Computed values

[r²SCAN] Ag, uniaxially strained by +2% along [110], zero transverse strain: electron-phonon coupling strength λ = 0.155, average distance an electron travels between collisions at 300 K = 45.22 nm [experiment: unstrained Ag (Fm-3m): electron–phonon coupling constant 0.11 (tunnelling)]
[r²SCAN] Zr6AuGa (Pm-3, cubic): electron-phonon coupling strength λ = 0.560, average distance an electron travels between collisions at 300 K = 4.153 nm